Simulation summary

TiSi2 in P6_222, C40 structure, in tension along [0001], other stresses relaxed
functional: DFT-r2SCAN
remark: past the first instability in r2SCAN
shortest Si–Si bond length at peak stress among bonds present in the unstrained crystal: 2.61 Å
longest Si–Si bond length at peak stress (bonds as defined in the unstrained crystal): 2.93 Å
smallest titanium–silicon separation at maximum stress between atoms that were neighbours at zero strain: 2.66 Å
d_max(Ti–Si) at peak stress over pairs that are neighbors at zero strain: 2.95 Å